Relaxed structures from a DFT study of the reaction SiH4* → SiH3* + H* on Ru/Si-terminated CsCl-type RuSi(110) precovered with 2.1 tmm per nm²

They can include metastable forms and reference structures, such as a clean host or a free molecule. Learned potentials proposed many of the starting structures, and made any amorphous part.

A slab (C8H12Ru32Si32), relaxed in rev-vdW-DF2 with the first 32 atoms held:
84
Lattice="10.1525 0 0 -3.3842 9.5719 0 0 0 22.5" pbc="T T F"
Ru 0.846 1.196 6
Si 3.384 1.196 6
Ru 5.922 1.196 6
Si 8.46 1.196 6
Si 0 3.59 6
Ru 2.538 3.59 6
Si 5.076 3.59 6
Ru 7.614 3.59 6
Ru -0.846 5.982 6
Si 1.692 5.982 6
Ru 4.23 5.982 6
Si 6.768 5.982 6
Si -1.692 8.375 6
Ru 0.846 8.375 6
Si 3.384 8.375 6
Ru 5.922 8.375 6
Si 0 0 8.072
Ru 2.538 0 8.072
Si 5.076 0 8.072
Ru 7.614 0 8.072
Ru -0.846 2.393 8.072
Si 1.692 2.393 8.072
Ru 4.23 2.393 8.072
Si 6.768 2.393 8.072
Si -1.692 4.786 8.072
Ru 0.846 4.786 8.072
Si 3.384 4.786 8.072
Ru 5.922 4.786 8.072
Ru -2.538 7.179 8.072
Si 0 7.179 8.072
Ru 2.538 7.179 8.072
Si 5.076 7.179 8.072
Ru 0.876 1.181 10.099
Ru 5.901 1.225 10.082
Ru 2.563 3.567 10.098
Ru 7.59 3.613 10.099
Ru -0.876 5.998 10.099
Ru 4.253 5.954 10.083
Ru 0.812 8.387 10.083
Ru 5.956 8.364 10.082
Si 3.399 1.185 10.231
Si 8.463 1.2 10.162
Si 0 3.589 10.174
Si 5.076 3.589 10.213
Si 1.689 5.979 10.162
Si 6.752 5.992 10.231
Si -1.693 8.375 10.213
Si 3.384 8.375 10.165
Ru 7.627 0.018 12.082
Ru -0.846 2.393 12.117
Ru 0.845 4.784 12.117
Ru 2.524 7.16 12.081
Ru 2.537 0.011 12.215
Si 1.651 2.421 12.199
Ru 4.217 2.387 12.215
Si 6.763 2.392 12.23
Si -1.652 4.757 12.199
Si 3.387 4.785 12.23
Ru 5.933 4.788 12.215
Si -0.002 7.181 12.23
Ru 7.613 7.164 12.215
Si 6.769 9.567 12.23
Si 4.994 7.237 12.541
Si 1.774 9.514 12.542
C 2.652 0.17 14.469
C 3.932 0.801 14.541
C 4.1 2.22 14.466
C 6.044 4.95 14.469
C 6.214 6.367 14.54
C 7.495 6.998 14.466
C 5.008 7.222 14.515
C 1.755 9.521 14.516
H 1.8 0.784 14.78
H 3.237 2.817 14.778
H 6.907 4.351 14.78
H -1.806 6.383 14.779
H 6.037 0.428 14.924
H 5.054 2.581 14.854
H 5.09 4.588 14.855
H 4.108 6.745 14.919
H -2.634 8.017 14.854
H 5.161 8.228 14.923
H 1.605 8.513 14.919
H -0.756 8.722 14.855
